Q: What does PBE+D3(BJ) give for trigonal MgZn2O3 (11-20) (P3m1, trigonal) (9.7 Å film)?
A: The VBM depth below vacuum is 5.69 eV.

Q: What does GGA-PBEsol give for rhombohedral GaAlNP (11-20) (R3m, rhombohedral) (10.3 Å film)?
A: The VBM depth below vacuum is 4.51 eV.

Task: estimate the HSE result for a 2D form of Ge4S5Se3 (remark: doubtful: the step to a band edge, which was taken from another method's bands, may not hold here).
Answer: VBM depth below vacuum 6.03 eV

Task: estimate the HSE06@PBE result for monoclinic Cd2HgS2Se (010) (Cm, monoclinic) (8.3 Å film).
Answer: VBM depth below vacuum 6.36 eV

Q: What does r²SCAN give for orthorhombic MgTiN2 (001) (Pnma, orthorhombic) (7.1 Å film)?
A: The VBM depth below vacuum is 4.53 eV.

Q: What does WC give for the (100) surface of Ga3AsSb2 (Imm2) (4.2 Å film)?
A: The VBM depth below vacuum is 4.88 eV.

Task: estimate the GGA-PBE result for a (10-10)-oriented slab of GeTe (germanium telluride) (about 7 Å thick, with S for the outermost Te).
Answer: VBM depth below vacuum 4.88 eV

Task: estimate the HSE result for a sheet of MnBi2Te4.
Answer: VBM depth below vacuum 5.29 eV

Task: estimate the HSE result for tetragonal BaCdPF (100) (P4/nmm, tetragonal) (13.1 Å film).
Answer: VBM depth below vacuum 4.01 eV

Q: What does HSE06@PBE give for orthorhombic PbCdSe2 (100) (Pmn2_1, orthorhombic) (4.0 Å film)?
A: The VBM depth below vacuum is 5.49 eV.

Task: estimate the GGA-PBE result for a (100)-oriented slab of ZrO2 (zirconium dioxide) (about 10 Å thick, with Se for the outermost O).
Answer: VBM depth below vacuum 5.66 eV

Q: What does HSE06@PBE give for the (11-20) surface of Ga2AlP3 (P3m1) (5.8 Å film)?
A: The VBM depth below vacuum is 5.96 eV.

Task: estimate the GGA-PBEsol result for rhombohedral CdHgAsI (11-20) (R3m, rhombohedral) (4.6 Å film).
Answer: VBM depth below vacuum 5.50 eV

Q: What does HSE06@PBE give for ferroelectric lithium niobate (11-20) (R3c, rhombohedral) (5.1 Å film)?
A: The VBM depth below vacuum is 7.52 eV.

Q: What does GGA-PBE give for the (11-20) surface of SnSiGe2 (R3m) (6.2 Å film, hydrogen-capped)?
A: The VBM depth below vacuum is 4.66 eV.

Task: estimate the r²SCAN result for the (001) face of cubic FeSe2 (iron diselenide) (Pa-3, cubic) (8.6 Å film) (remark: doubtful).
Answer: VBM depth below vacuum 5.05 eV

Task: estimate the GGA-PBEsol result for a (110)-oriented slab of SrS (strontium sulfide) (about 8 Å thick, with Ba for the outermost Sr).
Answer: VBM depth below vacuum 3.60 eV

Task: estimate the r²SCAN result for a sheet of Hf2SSe3 (C2/m) (3 layers).
Answer: VBM depth below vacuum 5.89 eV

Task: estimate the revPBE+D3 result for rutile germania (110) (9.4 Å film).
Answer: VBM depth below vacuum 7.45 eV

Task: estimate the HSE06@PBE result for a 2D form of tetragonal CdTeMoO6 (P-42_1m, tetragonal) (2 layers).
Answer: VBM depth below vacuum 8.86 eV

Task: estimate the LDA result for a 2D form of rhombohedral BiSbSeTe2 (R3m, rhombohedral) (1 layer).
Answer: VBM depth below vacuum 5.18 eV

Q: What does PBE0@PBE give for a sheet of LiO4I (I41/a) (1 layer)?
A: The VBM depth below vacuum is 10.21 eV.

Task: estimate the HSE06@PBE result for the (10-10) surface of wurtzite ZnSe (P63mc) (13.8 Å film).
Answer: VBM depth below vacuum 6.33 eV
Experiment gives ZnSe (F-43m) an ionisation energy of 6.7 eV (approximate).

Q: What does GGA-PBEsol give for the (110) surface of LuNbO4 (I41/amd) (7.6 Å film)?
A: The VBM depth below vacuum is 7.42 eV.